Computed values

LDA run on TiP in Fm-3m, on the lattice of ScP finished: density of states within about 0.2 eV of the Fermi energy = 0.923 states/eV per atom, Fermi-surface average of vF = 3.929 10⁵ m/s
GW (G0W0@PBEsol) run on C₂H₈ClNOGe in P-1, lattice fixed to that of C₂H₈ClNOSi finished: theoretical smallest direct gap = 6.712 eV
HSE06+D3 run on MoCl₆ in P-31m finished: electron effective mass = 1.25 mₑ
PBEsol run on Ba₃In₂O₅Se in P4/mmm finished: Debye temperature from elastic constants = 292.1 K
HSE06 run on ordered Y₃Au₂Al₀.₅Ga₀.₅ in Pmmm finished: theoretical band gap = 0.00 eV
PBEsol run on Fe₃Co₄Si in I4/mmm finished: elastic constant C13 = 202.5 GPa, elastic constant C33 = 288.4 GPa, elastic constant C44 = 157.7 GPa, maximum spin magnetic moment on a single atom = 2.726 μ_B, Poisson's ratio (Voigt–Reuss–Hill average) = 0.315, vL (polycrystal) = 6.417 km/s
GAM run on V₄C₂AsSe in P-6m2 finished: cell volume per atom = 11.8 Å³ per atom
PET-OMAD-S+D3(BJ) (machine-learned potential) run on Bi2Sb2Se3 in R-3m finished: formation energy = -0.27 eV atom⁻¹
PET-OMAD-S (machine-learned potential) run on SrAgAl₃Ga₃ in P4mm, ε_biax = -1% in the (100) plane finished: cell volume per atom = 19.8 Å³ per atom
vdW-DF-cx run on CdZn₂S₂Se in R3m finished: formation energy = -0.72 eV atom⁻¹
HSE06 run on RbB₃S₅ in P1 finished: crystallographic density Dx = 2.277 g cm⁻³, ⟨dNN⟩ = 1.992 Å, lattice constant a = 5.477 Å, b = 6.064 Å, c = 6.724 Å, average Rb-site bond length (16 nearest neighbors) = 3.799 Å
PET-OMat-S (machine-learned potential) run on PdCu₂In₂ in R-3m finished: GH = 19.54 GPa, Young's modulus (Voigt–Reuss–Hill average) = 55.01 GPa, elastic constant C11 = 166.3 GPa, elastic constant C12 = 83.47 GPa, elastic constant C13 = 71.88 GPa, elastic constant C33 = 121.5 GPa
PBEsol run on La2FeRhGe4 in Amm2, -0.75% biaxial strain in the (010) plane finished: theoretical band gap = 0.00 eV
HSE06 run on CdGa₂S₂Se₂ in P1, lattice fixed to that of MnGa₂S₂Se₂ finished: Debye temperature from elastic constants = 253.6 K
r²SCAN+rVV10 run on V₂MoS₄Se₂ in P-6m2 finished: magnetic moment per atom = 0.22 Bohr magnetons per atom
r2SCAN run on TiPt₅P in P4/mmm, ε_biax = +2% in the (001) plane finished: cell volume per atom = 15.5 Å³ per atom